(2,4-dimethylpentadienyl)(ethylcyclopentadienyl)ruthenium adsorbed on amorphous SiO2 with 4.1 OH per nm², molecular adsorbate, areal density 0.69 nm⁻²; r2SCAN+rVV10 (remark: this method missed its lab check; one small patch, and a learned potential made the glass; the surface is metastable, as it has a lower form); energy of adsorption, negative when adsorption is favorable: -1.25 eV